Computed values

Task: estimate the r²SCAN+D4 result for a (0001) slab of As8Se3 (space group R-3m, No. 166).
Answer: surface energy γ 0.2 J m⁻²